Simulation summary

HSE06 hybrid DFT gives O on N's site next to interstitial H in h-BN (P63/mmc) (at the measured lattice, charge +1, spin 1/2, about Cs symmetry, nucleus: B with 3 N at 1.43 to 1.45 Å, 2.97 Å from the atom with the most spin, mean of 2 alike) (remark: in a test radical the isotropic part was over 25% off the all-electron value) an isotropic hyperfine parameter a for ¹¹B of -3.95 MHz and a b(¹¹B) (A∥ = a + 2b) of -0.88 MHz.
PBE0-D3(BJ)//ωB97X-D3(BJ) gives an intermediate of the gas-phase ligand exchange MoH(O)2Br + BH3 → MoH2(O)2 + BH2Br (singlet, whose only reacting bonds are the old Mo-Br and the new Mo-H, off the path) (remark: not checked against measurements) an enthalpy at 298 K with respect to the infinitely separated reactants of -163.0 kJ/mol.
PBEsol on r2SCAN geometries gives the point defect Sc_Os in OsAl (Pm-3m) (remark: not checked against measurements) a Sc impurity formation energy, referenced to bulk Sc and bulk Os of 0.08 eV.
rev-vdW-DF2 gives an ordered monolayer of the thiol C6HF5S (R-SH → RS* + H*, R = pentafluorophenyl, H* on a surface anion) on bare monoclinic HfO2(001) (1.9 molecules per nm², 1 per cell) (remark: the reference surface relaxed to a lower form) an average number of bonds anchoring the adsorbate to the surface of 1 per molecule and a S(molecule)–Hf(surface) bond length of 2.59 Å.
r2SCAN ΔSCF on HSE06 geometries gives an O atom (bonded to 2 Ge at 1.74 to 1.77 Å with an angle of 128°; 3.2 Å from the defect's centre; 0.6 Å into the amorphous GeO2 from the interface) at a Ge dangling bond (backed by three Ge) with added F (charge 0; 0.7 Å into the Ge from the interface) in a stack of nitrided GeO2/Ge(001) (remark: atoms' shifts narrowly missed their lab check; one small model of the interface) an EB − ⟨EB⟩ for O 1s (average taken inside the amorphous GeO2 without the defect) of -0.96 eV.
PBEsol on HSE06 geometries gives the (Sn_Si + Se_Si) complex in c-silicon (charge +1, spin 1/2, about C3v symmetry, nucleus: Si with 4 Si at 2.35 to 2.36 Å, 3.7 Å from the atom with the most spin, mean of 6 alike) (remark: probably depends on the cell's size; the isotropic part lacks core polarization) a ²⁹Si isotropic hf coupling (Axx + Ayy + Azz)/3 of -11.3 MHz and a ²⁹Si anisotropic hyperfine parameter b (with A∥ = a + 2b) of -0.64 MHz.
harmonic transition-state theory on rev-vdW-DF2 predicts that the surface reaction CH3C(O)CHC(CH2)O* + O* ⟶ CH2C(O)CHC(CH2)O* + OH* on the Ir(100) slab (remark: this method missed its lab check on barriers) has a lg(kf/s⁻¹) at 200 °C, site-normalised, unit coverages of 4.9, a lg(kf/s⁻¹) at 300 °C, site-normalised, unit coverages of 6.4, a lg(kf/s⁻¹) at 400 °C, site-normalised, unit coverages of 7.4 and a 300 °C reverse rate constant per site at unit coverages, log10(k/s⁻¹) of 2.1.
r2SCAN with half a core hole predicts that an O atom (neighbours In at 2.03 Å (which has 4 O), In at 2.04 Å (4 O), In at 2.12 Å (6 O); 1.82 Å from the defect) at an O vacancy (charge +2; the missing O was bonded to 3 In and 1 Ga; nearest metals In at 2.3 Å, Ga at 2.4 Å, In at 2.5 Å, In at 3.2 Å and Ga at 3.5 Å) in amorphous In-Ga oxide (In:Ga = 2:1) (remark: such values missed their lab check; a learned potential made the glass) has an O K-edge absorption onset shift relative to the same atom without the defect of 0.37 eV and an O K-edge XAS spectral centroid relative to that of the same atom in the absence of the defect of -0.08 eV.